Computed values

compound & symmetry & system & functional & remark & result \\
\hline
In5AlAs3Sb3 & Amm2 & neutral Al-on-Sb antisite (6-fold site), 24-atom cell & PBEsol+D3(BJ) & - & average DOS within approximately ±0.4 eV of the Fermi level 0.407 states/eV per atom \\
NbWO5 & C2/c & - & PBEsol & - & average DOS within approximately ±0.4 eV of the Fermi level 0.450 states/eV per atom \\
YCuBC & P4/nmm & Mn at the Cu position (MnCu), 1 out of 8 & TM & - & average DOS within approximately ±0.4 eV of the Fermi level 0.291 states/eV per atom \\
Ra2YOsO6 & I4/mmm & neutral Y-on-Ra antisite, 40-atom cell & PBEsol & not the ground state; doubtful: the cell isn't fully relaxed & average DOS within approximately ±0.4 eV of the Fermi level 0.259 states/eV per atom; near-E_F spin polarization -0.01 %; net spin magnetic moment per cell 10.95 Bohr magnetons; largest on-site spin moment 1.372 Bohr magnetons \\
Ta2Fe3Co & R-3m & - & r2SCAN & - & average DOS within approximately ±0.4 eV of the Fermi level 1.085 states/eV per atom; near-E_F spin polarization 9.25 %; largest on-site spin moment 2.493 Bohr magnetons \\
MgTiPd14 & P4/mmm & neutral Mg-on-Pd antisite (MgPd) (site 4 of 5), cell size N_atoms = 32 & r2SCAN & doubtful: the average over energy may be far from the value at the Fermi level itself, and can even change the other way & average DOS within approximately ±0.4 eV of the Fermi level 0.891 states/eV per atom \\
YGaAl2 & P4/mmm & Pb at the Al position (PbAl), 1 out of 16 & TASK & - & average DOS within approximately ±0.4 eV of the Fermi level 0.300 states/eV per atom \\
Ba2Ag & P31m & - & HSEsol & - & average DOS within approximately ±0.4 eV of the Fermi level 0.934 states/eV per atom \\